crystal, method, most stable charge state for E_F at midgap [e]
rhenium atom replacing molybdenum next to a missing sulfur atom in a free-standing 2H-MoS₂ monolayer, r2SCAN+rVV10, 0.00